## Rh3Co4 (R-3m), (11-20) surface, 6.5 Å film
r2SCAN+rVV10 results
magnetic moment per atom: 1.51 μB per atom

## Ca3Cu4Si2 (C2/m), neutral silicon-on-copper antisite defect (next to 2 Cu and 1 Si), 27 atoms/cell
HSE06 results
average DOS within approximately ±0.4 eV of the Fermi level: 0.315 states/eV per atom

## Ba2SiSSe3 (P2_1/m), phosphorus substitutional on selenium (site 1 of 2), 4.17% P doping
HSE06 results
calculated widest band gap in the vicinity of the Fermi level: 1.828 eV
calculated energy of the lowest unoccupied state relative to the highest occupied state: 1.292 eV
net magnetic moment of the simulation cell (spin only): 1 μB
maximum atom-resolved spin moment: 0.405 μB

## W2SnS5Te (Cm), sheet, layer number N = 1
vdW-DF-C09 results
calculated bandgap energy: 0.36 eV

## rhombohedral B13C2
TM results
average DOS within approximately ±0.4 eV of the Fermi level: 0.232 states/eV per atom

## Ag3Te (Pm-3m), Au substituting for Ag, 1 in 24
MS-PBEl results
average DOS within approximately ±0.4 eV of the Fermi level: 0.228 states/eV per atom

## VSiTe (P4/nmm)
r2SCAN results
remark: doubtful: it includes the strain energy of another functional's geometry
formation energy: -0.35 eV atom⁻¹

## Ag2CdSiSe4 (I-42m), platinum substitutional on silver, 1/8 substitution
HSE06 results
remark: doubtful
net magnetic moment of the simulation cell (spin only): 1 μB
maximum atom-resolved spin moment: 0.451 μB

## MgPd4Sb (C2/m), neutral antimony-on-palladium antisite defect (next to 2 Mg, 7 Pd and 3 Sb), vs. pure elements, 36 atoms/cell
r2SCAN results
remark: doubtful: it includes the strain energy of another functional's geometry
formation energy: 0.92 eV

## Zr5InPb3 (P63/mcm), Cd substituting for In, 1 in 4
r2SCAN results
unit-cell parameter a: 8.892 Å
lattice parameter c: 6.018 Å
average nearest-neighbor distance at the 8-coordinate dopant site: 2.932 Å
volume change per atom: -0.223 %

## CsO (Cmce), (110)-oriented surface, 10.6 Å thick
PBEsol results
VBM depth below vacuum: 2.06 eV

## ZrAl2Si (I4/mmm), (100)-oriented surface, 7.7 Å thick
r2SCAN results
average DOS within approximately ±0.2 eV of the Fermi level: 0.379 states/eV per atom

## La4Sn3 (I-43d), Al substituting for Sn, 1 in 12
BEEF-vdW results
remark: doubtful: it includes the strain energy of another functional's geometry
substitutional energy: 1.51 eV

## VCo4Ga3 (I4/mmm), (100)-oriented surface, 4.0 Å thick
PBEsol results
mean NN distance: 2.361 Å
slab thickness d between the centres of the outermost atoms: 2.622 Å
minimum distance between any two atoms: 2.230 Å

## Y2TaBiO8 (I-4m2)
MACE-MPA-0 (machine-learned potential) results
bulk elastic modulus: 116 GPa

## CaFePN (P4/nmm), cadmium substitutional on calcium, 1/8 substitution
PET-OMat-S (machine-learned potential) results
substitutional energy: 3.75 eV

## BaMgGa4 (P6/mmm)
MACE-MPA-0 (machine-learned potential) results
mean atomic volume: 23.3 A^3/atom

## FeAuSb4 (P2_1/c), (001)-oriented surface, 12.9 Å thick
r2SCAN results
average DOS within approximately ±0.2 eV of the Fermi level: 0.396 states/eV per atom

## Al4BN2As3 (Cm)
HSE06 results
calculated bandgap energy: 0.00 eV

## CaPd2PAs (I4mm), (100) surface, 6.3 Å film
r2SCAN results
surface energy σ: 0.97 J/m²

## Zr2ZnIn, (100) film, about 11 Å thick ({110} on the underlying tetragonal axes), with Ga for the outermost In
HSE06 results
calculated bandgap energy: 0.00 eV

## VFe2Pt3, (110) film, ~8 Å thick ({110} of the parent tetragonal lattice), outermost Fe replaced by Co
PBEsol results
remark: doubtful
magnetic moment per atom: 0.78 μB per atom

## GaAl3PAs3 (Amm2)
HISS results
calculated widest band gap in the vicinity of the Fermi level: 2.309 eV
calculated energy of the lowest unoccupied state relative to the highest occupied state: 2.309 eV

## Sc4HfN5 (Immm)
WC results
average DOS within approximately ±0.4 eV of the Fermi level: 0.142 states/eV per atom

## rhombohedral Bi2Se3, zinc substitutional on bismuth, 1/14 substitution
r2SCAN+rVV10 results
unit-cell parameter a: 4.119 Å
lattice parameter c: 29.23 Å
average nearest-neighbor distance at the 6-coordinate dopant site: 3.108 Å
volume change per atom: -1.401 %

## MgSc2Ge2 (P4/mbm)
PBEsol results
lowest Γ-point phonon frequency excluding acoustic modes (imaginary reported as negative): 133.3 1/cm

## Cs2ThIBr5 (I4mm)
BEEF-vdW results
mean atomic volume: 45.7 A^3/atom

## In2GeSTe2 (P3m1), neutral tellurium vacancy (next to 6 In), vs. pure elements, 24 atoms/cell
r2SCAN+SOC results
formation energy: 0.92 eV

## Ba2Pd3Ga4Sn (C222), neutral hydrogen interstitial defect, 30 atoms/cell
vdW-DF2 results
average DOS within approximately ±0.4 eV of the Fermi level: 0.497 states/eV per atom

## Li2TaO3 (C2/m), (010)-oriented surface, 13.2 Å thick
WC results
E_vac − E_CBM: 3.06 eV

## Cd2SiGeP4 (I-4)
HSE06 results
calculated bandgap energy: 2.13 eV

## Zr2Pt2Te3Se5 (Pm)
r2SCAN+rVV10 results
average DOS within approximately ±0.4 eV of the Fermi level: 0.184 states/eV per atom